Computed values

Bismuth incorporated on the molybdenum sublattice (BiMo) (site 1 of 2) in MoS₃SeW (space group Imm2) (on 1 of 4 sublattice sites) was studied in PBE0, where its calculated widest gap in the density of states around EF equals 0.204 eV and its calculated energy of the lowest unoccupied state relative to the highest occupied state equals 0.000 eV.
A neutral vacant chromium site (VCr) (site 2 of 4) in Cr₈GaTa₃ (space group P3m1) (36-atom cell, μi = μi(pure element)) was studied in PBEsol, where its defect formation energy equals 2.41 eV.
F₆HgNaRb₂ (space group I4/m) was studied in PBEsol, where its calculated energy band gap equals 0.00 eV.
the hexagonal Br₃La(0001) surface (space group P6₃/m) (thickness t = 6.7 Å) was studied in LDA (remark: doubtful: it includes the strain energy of another functional's geometry), where its surface energy equals 0.51 J m-2.